Formula; Case; Theory; W-O Wiberg bond order (bond to the leaving group); Intrinsic atomic orbital charge on the central W [e]; Intrinsic atomic orbital charge on the leaving O [e]
second saddle point on the path by which F⁻ cleaves the W–O bond of the WO3 model compound WO2(OH)-OWO2OH in water; "2 further explicit waters, etchant at 1 mol/L, a path on which the metal first binds the new group; at this point: W-O breaks and H transfer"; ωB97M-V/SMD//B3LYP-D4; 0.15; 2.10; -0.79